DFT results

compound  symmetry  system  theory  remark  result  measured
zirconium tungstate  P-3m1, trigonal  -  LDA  -  orientationally averaged effective hole mass (harmonic average) 4.609 m_e  -
Li3AgF4  Pm-3m, cubic  -  GGA-PBEsol  doubtful  orientationally averaged effective hole mass (harmonic average) 1.043 m_e  -
AcCuF6  R-3m, rhombohedral  -  GGA-PBEsol  doubtful  orientationally averaged effective hole mass (harmonic average) 1.527 m_e  -
InGaSe2  Pmma  -  r2SCAN+D3(BJ)  -  orientationally averaged effective hole mass (harmonic average) 0.271 m_e  -
BaSrMg4Ti4O14  Cm, monoclinic  -  r²SCAN  doubtful  orientationally averaged effective hole mass (harmonic average) 2.003 m_e  -
CaTaNO2  I4/mcm  -  r²SCAN  -  orientationally averaged effective hole mass (harmonic average) 0.395 m_e  -
YAl2InN4  C2/m, monoclinic  -  LDA  doubtful  orientationally averaged effective hole mass (harmonic average) 0.976 m_e  -
FrAgSnCl6  P312, trigonal  -  GGA-PBEsol  doubtful  orientationally averaged effective hole mass (harmonic average) 6.296 m_e  -
MgPb7S8  C2/m, monoclinic  -  r²SCAN  -  orientationally averaged effective hole mass (harmonic average) 0.290 m_e  -
Ca3Y3As2PS3  Cm  -  AM05  -  orientationally averaged effective hole mass (harmonic average) 0.384 m_e  -
Cd3Zn2Te5  Cm, monoclinic  -  GGA-PBEsol  -  orientationally averaged effective hole mass (harmonic average) 0.165 m_e; G_VRH 17.34 GPa; isotropic Young's modulus in the Voigt–Reuss–Hill (VRH) scheme 46.03 GPa; Poisson's ratio (Voigt–Reuss–Hill average) 0.327; longitudinal acoustic velocity (polycrystalline average) 3.403 km s⁻¹  -
AlPSiS  P3m1, trigonal  nanosheet, 1 layer thick  r2SCAN+D3(BJ)-ATM  -  orientationally averaged effective hole mass (harmonic average) 2.365 m_e  -
Ba4Sr2N3H3  C2/m, monoclinic  -  r²SCAN  doubtful  orientationally averaged effective hole mass (harmonic average) 1.325 m_e  -
RbLiCdS2  C2/m, monoclinic  -  r2SCAN+D3(BJ)-ATM  -  orientationally averaged effective hole mass (harmonic average) 0.895 m_e  -
Ga4PAs2Sb  I-4, tetragonal  -  SCAN  -  orientationally averaged effective hole mass (harmonic average) 0.097 m_e  -
RbKNaLiTe2  Pmm2, orthorhombic  -  HSE  doubtful  orientationally averaged effective hole mass (harmonic average) 0.971 m_e  -
Ti2SeS5  Pm  -  MVS  doubtful  orientationally averaged effective hole mass (harmonic average) 0.831 m_e  -
Y4N2Te3  C2/m  -  GGA-PBEsol  -  orientationally averaged effective hole mass (harmonic average) 0.257 m_e  -
LiBi3O4At2  Amm2, orthorhombic  -  r²SCAN  -  orientationally averaged effective hole mass (harmonic average) 0.578 m_e  -
indium monotelluride  R-3m, rhombohedral  -  r2SCAN+D3(BJ)  -  orientationally averaged effective hole mass (harmonic average) 0.180 m_e  InTe (tetragonal, I4/mcm): hole mass = 0.26 m_e
MgZn3S2Se2  Pmm2, orthorhombic  -  r²SCAN  -  orientationally averaged effective hole mass (harmonic average) 0.454 m_e  -
Sc2AlB3N6  P31m, trigonal  -  GGA-PBEsol  -  orientationally averaged effective hole mass (harmonic average) 1.245 m_e; Γ-point frequency of the computational cell's topmost phonon branch 1070 cm-1  -
SrO4Cl2  Ccce, orthorhombic  -  r2SCAN+D3(BJ)  doubtful  orientationally averaged effective hole mass (harmonic average) 2.497 m_e  -
Ac4Se2TeSH4  C2/m, monoclinic  -  GGA-PBEsol  -  orientationally averaged effective hole mass (harmonic average) 0.923 m_e; mixing enthalpy with respect to P-3m1 Ac2SeTeH2 and P-3m1 Ac2SeSH2 25.31 meV/atom  -
CoAsP  P2_1/c, monoclinic  -  GGA-PBEsol  -  orientationally averaged effective hole mass (harmonic average) 0.459 m_e; median photon energy of the optical transitions 2.748 eV  -
Ba2Sr2SeTe3  Cmmm, orthorhombic  -  HSEsol  -  orientationally averaged effective hole mass (harmonic average) 0.399 m_e  -
Hg2Zn3Se3Te2  Cm, monoclinic  -  r2SCAN+D3(BJ)-ATM  doubtful  orientationally averaged effective hole mass (harmonic average) 0.122 m_e  -
RaSb2O6  P-31m, trigonal  -  LDA  doubtful  orientationally averaged effective hole mass (harmonic average) 1.887 m_e  -
CsRbPbCd2Se4  Cm, monoclinic  -  GGA-PBEsol  doubtful  orientationally averaged effective hole mass (harmonic average) 1.065 m_e  -
thallium(I) oxide  R-3m, rhombohedral  nanosheet, 2L  LDA  -  orientationally averaged effective hole mass (harmonic average) 0.172 m_e  -
Rb2K2CdP2  R-3m, rhombohedral  -  r²SCAN  -  orientationally averaged effective hole mass (harmonic average) 2.031 m_e  -
AcCN2F  P2_1/m, monoclinic  -  r²SCAN  -  orientationally averaged effective hole mass (harmonic average) 1.017 m_e  -